| compound | symmetry | system | method | remark | result |
|---|---|---|---|---|---|
| Fe4TaHf3 | #123 | (110) surface, d_slab = 6.5 Å | PBEsol | doubtful | near-EF spin polarization -37.41 % |
| Ga4Cr3 | #12 | Sb replacing Cr (Sb_Cr) (next to 5 Cr and 7 Ga), substituted fraction x = 1/18 | r2SCAN | - | near-EF spin polarization 3.63 %; net spin magnetisation per cell 56.75 Bohr magnetons; largest atomic spin magnetic moment 3.589 Bohr magnetons |
| Ni2PdPtFe6 | #99 | (110) surface, d_slab = 5.6 Å | HSEsol | doubtful | near-EF spin polarization -30.82 % |
| tetragonal iron disilicide | - | As replacing Si (As_Si), substituted fraction x = 1/16 | HSE06 | - | near-EF spin polarization -12.41 %; largest atomic spin magnetic moment 1.333 Bohr magnetons |
| Ni13Au3 | Amm2 | - | LDA | doubtful: the average over energy may be far from the value at the Fermi level itself, and can even change the other way | near-EF spin polarization -59.98 % |
| SnZnMnO4 | #74 | Pb replacing Sn (Pb_Sn), substituted fraction x = 1/4 | r2SCAN | doubtful: the cell may not be fully relaxed | near-EF spin polarization 1.47 %; net spin magnetisation per cell 0.165 Bohr magnetons; largest atomic spin magnetic moment 4.119 Bohr magnetons |
| MnCo3Ga4 | P4/mmm | (110) surface, 5.9 Å film | PBEsol | doubtful: the cells may be in different spin or electronic states, so their differences needn't come from the stated change | near-EF spin polarization -2.87 % |
| Ni | Fm-3m | W substituting for Ni, 1 in 27 | BEEF-vdW | - | near-EF spin polarization -54.01 %; largest atomic spin magnetic moment 0.623 Bohr magnetons |
| Ga3Ni2Mn | #123 | (110) surface, d_slab = 5.8 Å | HSE06 | doubtful | near-EF spin polarization -18.24 % |
| AlCo2Ge | #123 | In replacing Ge (In_Ge), substituted fraction x = 1/8 | OFR2 | - | near-EF spin polarization 34.87 %; net spin magnetisation per cell 9.338 Bohr magnetons; largest atomic spin magnetic moment 0.675 Bohr magnetons |
| Al12Cr | #204 | (001) surface, d_slab = 7.5 Å | rVV10 | doubtful | near-EF spin polarization -13.79 % |
| Mn4TaHf3 | #123 | Bi replacing Ta (Bi_Ta), substituted fraction x = 1/4 | PBEsol | - | near-EF spin polarization -44.83 %; largest atomic spin magnetic moment 0.773 Bohr magnetons |
| Cu5NiPt2 | #160 | (11-20) surface, d_slab = 6.6 Å | PBEsol | doubtful | near-EF spin polarization -29.98 % |
| VMnTlBr6 | #149 | - | r2SCAN | - | near-EF spin polarization 99.99 %; largest atomic spin magnetic moment 4.553 Bohr magnetons |
| Ni9Pt2Mn | - | (0001) surface slab, ~12 Å thick ({111} of the parent cubic lattice), outermost Ni replaced by Pd | HSE06 | - | near-EF spin polarization -5.34 %; largest atomic spin magnetic moment 4.187 Bohr magnetons |
| Ru2VSi | #123 | Cr replacing vanadium (Cr_V), substituted fraction x = 1/8 | HSE06 | - | near-EF spin polarization 87.72 %; largest atomic spin magnetic moment 3.239 Bohr magnetons |